a-InGaZnO₄ at a low density of 5.24 g/cm³, O atom (bonded to 2 Ga and 2 Zn at 1.88 to 2.17 Å), pristine, quenched model 3 by r2SCAN (remark: such values missed their lab check; a learned potential made the glass) → NQCC C_Q for ¹⁷O 2.23 MHz, electric field gradient asymmetry parameter 0.64